Computed values

Formula; Symmetry; System; Theory; Remark; Result
luzonite Ga₀.₇₅Al₀.₂₅As; #215; substitutional Pt on the Ga site, ordered alloy; r²SCAN; this charge state isn't settled; "distance from the Pt atom to its nearest neighbour, As (charge +1) 2.41 Å; displacement of the Pt atom from the lattice site (charge +1) 0.20 Å; distance from the Pt atom to its nearest neighbour, As (charge 0) 2.41 Å; displacement of the Pt atom from the lattice site (charge 0) 0.19 Å; distance from the Pt atom to its nearest neighbour, As (charge -1) 2.42 Å; displacement of the Pt atom from the lattice site (charge -1) 0.19 Å"
amorphous Ga2O3; -; "O atom (bonded to 3 Ga; 3.63 Å from the defect) at an O vacancy with one H 2.3 Å away (charge -1; as H on metal; the missing O was bonded to 3 Ga; the metals nearest to the vacant site are Ga at 1.0 Å, Ga at 1.7 Å, Ga at 3.0 Å, Ga at 3.5 Å and Ga at 3.6 Å)"; LAK on r²SCAN geometries; "such values missed their lab check; a learned potential made the glass; metals trap two of the electrons; includes a lasting rearrangement of the glass"; quadrupole coupling C_Q of ¹⁷O 5.62 MHz
zinc-blende Si₀.₅Ge₀.₅; -; substitutional Sb on the Si site adjacent to substitutional B on the Ge site, an ordered alloy, charge 0, C3v symmetry, local vibrational mode: the 3rd highest of 3, 2-fold degenerate, in a phonon gap; r²SCAN; its lab check passed, but had no case like this; isotope shift of the harmonic wavenumber (¹⁰B in place of ¹¹B at the defect's B) 1.6 cm-1
alpha-Al2O3; R-3c; Tc on Al's site, charge +1, spin 3/2, about C3 symmetry, nucleus: Al with 6 O at 1.85 to 1.98 Å, 3.52 Å from the atom with the most spin, mean of 3 alike; PBEsol on HSE06 geometries; -; "quadrupole coupling eQVzz/h of ²⁷Al -1.48 MHz; net spin on the atom (in its Voronoi cell) 0.004 electrons"